Simulation summary

the reaction Al(CH3)2Cl* → Al(CH3)Cl* + CH3* on Al/Rh-terminated RhAl(110) precovered with 15.8 Rh per nm², 1.01 nm² cell; r2SCAN+rVV10//rev-vdW-DF2 (remark: the same calculation in rev-vdW-DF2 missed its lab check on clean surfaces' barriers; no saddle, as the path falls straight to the products; the top lies below the separated reactants or products); highest energy on the proposed pathway, relative to the vapor-phase reactant -2.87 eV
the reaction SiH3OC(CH3)(CHC(CH3)(O))* → SiH2OC(CH3)(CHC(CH3)(O))* + H* on Rh(100); rev-vdW-DF2 (remark: this method missed its lab check; it probably has a faster way to split; no saddle, as the path falls straight to the products; a reactant or product has no intact minimum; further bonds break past the saddle); highest energy on the proposed pathway, relative to the vapor-phase reactant -1.05 eV
dissociation of adsorbed Al(CH$_3$)$_2$Cl into adsorbed Al(CH$_3$)Cl and CH$_3$ on Al-terminated Al$_3$Ta(110) with 8.6 preadsorbed Cl atoms per nm², 1.4 nm² cell; optB88-vdW//rev-vdW-DF2 (remark: the same calculation in rev-vdW-DF2 missed its lab check on clean surfaces' barriers; the layer has a lower arrangement that the search missed; the surface itself rearranges; may include a further rebuilding of the surface; no saddle, and the path may rise further); highest energy on the proposed pathway, relative to the vapor-phase reactant 0.76 eV
surface reaction MoF$_6$_ad → MoF$_5$_ad + F_ad on Si-terminated Mo$_3$Si(110) in the presence of 17.7 coadsorbed Mo per nm², 1.35 nm² cell; rev-vdW-DF2 (remark: this method missed its lab check on clean surfaces' barriers; no saddle, as the path falls straight to the products); highest energy on the proposed pathway, relative to the vapor-phase reactant -5.54 eV
dissociation of adsorbed Al(CH$_3$)$_3$ into adsorbed Al(CH$_3$)$_2$ and CH$_3$ on Al-terminated Al$_3$Ti(110) with 17.9 preadsorbed Ti atoms per nm², 1.4 nm² cell; rev-vdW-DF2 (remark: this method missed its lab check on clean surfaces' barriers; the surface itself rearranges; the program warned about an electronic state; no saddle was found on the path); highest energy on the proposed pathway, relative to the vapor-phase reactant -3.19 eV
the reaction Si2H6* → 2 SiH3* on Ni/Si-terminated NiSi(111) precovered with 1.9 (EtCp) per nm², 1.54 nm² cell; optB88-vdW//rev-vdW-DF2 (remark: the same calculation in rev-vdW-DF2 missed its lab check on clean surfaces' barriers; the barrier may be far too high, as the top wasn't joined to the reactant; any barrier to entering the layer is left out; no saddle, as the path falls straight to the products); highest energy on the proposed pathway, relative to the vapor-phase reactant 0.24 eV
Ru(dmbd)(CO)$_3$* → Ru(CO)$_3$* + dmbd* on Ru(0001) at 3.8 CO per nm² precoverage, 1.59 nm² cell, dmbd: 2,3-dimethylbutadiene; optB88-vdW//rev-vdW-DF2 (remark: the same calculation in rev-vdW-DF2 missed its lab check on clean surfaces' barriers; the barrier may be far too high, as the top wasn't joined to the reactant; no saddle, as the path falls straight to the products); highest energy on the proposed pathway, relative to the vapor-phase reactant -2.88 eV
reaction RhCl(CO)2* → RhCl(CO)* + CO* on Si-terminated MnP-type RhSi(011) (axes b < a < c) precovered with 7.6 CH3 per nm², 1.58 nm² cell; r2SCAN+rVV10//rev-vdW-DF2 (remark: the same calculation in rev-vdW-DF2 missed its lab check on clean surfaces' barriers; the layer rearranges into a higher form than its reference, and a lower one may exist; the search may have missed a lower arrangement of the layer; the barrier may be far too high, as the top wasn't joined to the reactant; no saddle, as the path falls straight to the products); highest energy on the proposed pathway, relative to the vapor-phase reactant -1.64 eV
the reaction Al(CH3)2Cl* → Al(CH3)Cl* + CH3* on Al-terminated γ-TiAl(110) precovered with 3.7 CH3CH(CH3)O per nm², 1.37 nm² cell; optB88-vdW//rev-vdW-DF2 (remark: the same calculation in rev-vdW-DF2 missed its lab check on clean surfaces' barriers; the layer rearranges into a higher form than its reference, and a lower one may exist; the search may have missed a lower arrangement of the layer; any barrier to entering the layer is left out; no saddle, as the path falls straight to the products); highest energy on the proposed pathway, relative to the vapor-phase reactant -0.34 eV
reaction Sc(Me-amd)Cp2* → Sc(cyclo[CCHCHCHCH])(Me-amd)(Cp)* + H* on Al/Sc-terminated Al3Sc(111) precovered with 10.3 Sc per nm², 2.03 nm² cell, Me-amd: N,N'-dimethylacetamidinate; r2SCAN+rVV10//rev-vdW-DF2 (remark: the same calculation in rev-vdW-DF2 missed its lab check on clean surfaces' barriers; the barrier may be far too high, as the path may not begin at the reactant's lowest pose; the surface itself rearranges; the program warned about an electronic state; the barrier may be far too high, as the top wasn't joined to the reactant; no saddle, as the path falls straight to the products); highest energy on the proposed pathway, relative to the vapor-phase reactant -4.03 eV
Si$_2$H$_6$* → SiH$_3$SiH$_2$* + H* on the Si-terminated NbSi$_2$(10$\bar{1}$2) surface with 7.8 CH$_3$O/nm² preadsorbed, 1.53 nm² cell; rev-vdW-DF2 (remark: this method missed its lab check on clean surfaces' barriers; the surface itself rearranges; the barrier may be far too high, as the top wasn't joined to the reactant; no saddle, as the path falls straight to the products); highest energy on the proposed pathway, relative to the vapor-phase reactant 0.85 eV